{"formula": "michenerite (BiPdTe)", "case": "(001) face, 6.6-Å-thick slab", "xc": "vdW-DF3-opt1", "remark": "doubtful: it includes the strain energy of another functional's geometry", "γ_surf [J m⁻²]": 0.6}
{"formula": "Sc3In5", "sg": "Cmmm", "case": "Al substituting for In (site 3 of 3), 1 in 20", "xc": "HSE06", "near-Fermi-level density of states (DOS, window half-width ≈ 0.4 eV) [states/eV per atom]": 0.456}
{"formula": "PdV (001)", "sg": "P4/nmm, No. 129", "case": "11.9-Å-thick slab", "xc": "r²SCAN+D3(BJ)+SOC", "electron work function [eV]": 4.8}
{"formula": "CCrMoN (11-20)", "sg": "P-3m1, No. 164", "case": "5.5-Å-thick slab", "xc": "GGA-PBEsol", "near-Fermi-level density of states (DOS, window half-width ≈ 0.2 eV) [states/eV per atom]": 0.610, "spin polarization around the Fermi energy [%]": 3.60}